Computed values

- CoMn2O4 (cobalt manganite) (space group No. 1): r²SCAN+U minimum cobalt–oxygen bond distance d_min 1.91 angstrom, minimum manganese–oxygen bond distance d_min 1.91 angstrom
- MnFe3S4 (space group No. 215): r2SCAN minimum manganese–sulfur bond distance d_min 2.29 angstrom, minimum iron–sulfur bond distance d_min 2.33 angstrom
- Au3SnBi2 (space group No. 63): r²SCAN+rVV10 dNN(Au–Au) 2.78 angstrom, minimum gold–tin bond distance d_min 2.84 angstrom, minimum gold–bismuth bond distance d_min 2.97 angstrom
- CH7CuN9 (space group No. 15): r²SCAN+rVV10 minimum nitrogen–hydrogen bond distance d_min 1.02 angstrom, minimum carbon–hydrogen bond distance d_min 1.08 angstrom, dNN(N–N) 1.18 angstrom, minimum carbon–nitrogen bond distance d_min 1.33 angstrom, minimum copper–nitrogen bond distance d_min 2.00 angstrom
- SnSe (tin selenide) (space group No. 87): r²SCAN+rVV10 minimum tin–selenium bond distance d_min 2.70 angstrom
- Sr2Ag3Zn5 (space group No. 72): r2SCAN dNN(Zn–Zn) 2.55 angstrom, minimum silver–zinc bond distance d_min 2.62 angstrom, minimum strontium–zinc bond distance d_min 3.35 angstrom
- Na2B2S5 (space group Pnma): r2SCAN minimum boron–sulfur bond distance d_min 1.77 angstrom, minimum sodium–sulfur bond distance d_min 2.83 angstrom
- IrSeCl (space group No. 156): r²SCAN+rVV10 minimum iridium–selenium bond distance d_min 2.41 angstrom, minimum iridium–chlorine bond distance d_min 2.53 angstrom
- Cu2OCl2 (space group Fddd): r²SCAN+U minimum copper–oxygen bond distance d_min 1.95 angstrom, minimum copper–chlorine bond distance d_min 2.27 angstrom
- TiV2PdN (space group P4/mmm): r2SCAN minimum vanadium–nitrogen bond distance d_min 1.97 angstrom, minimum titanium–nitrogen bond distance d_min 2.07 angstrom, minimum titanium–palladium bond distance d_min 2.78 angstrom
- CaPuCl6 (space group No. 148): r²SCAN+U minimum plutonium–chlorine bond distance d_min 2.61 angstrom, minimum calcium–chlorine bond distance d_min 2.75 angstrom
- Y2Mg3Cu (space group No. 194): r2SCAN minimum magnesium–copper bond distance d_min 2.86 angstrom, minimum yttrium–magnesium bond distance d_min 3.35 angstrom
- Sr2Pt4Sn3Bi (space group P-4m2): r2SCAN minimum platinum–tin bond distance d_min 2.63 angstrom, minimum platinum–bismuth bond distance d_min 2.76 angstrom, minimum strontium–platinum bond distance d_min 3.48 angstrom
- PuO2(O2)·4H2O (space group No. 15): r²SCAN+rVV10 minimum oxygen–hydrogen bond distance d_min 0.97 angstrom, dNN(O–O) 1.43 angstrom, minimum plutonium–oxygen bond distance d_min 1.77 angstrom
- Hf3WAl8 (space group No. 160): r2SCAN dNN(Al–Al) 2.58 angstrom, minimum hafnium–aluminum bond distance d_min 2.97 angstrom, minimum tungsten–aluminum bond distance d_min 3.02 angstrom
- MgGe2Se3 (space group No. 71): r2SCAN minimum magnesium–selenium bond distance d_min 2.75 angstrom, minimum germanium–selenium bond distance d_min 2.78 angstrom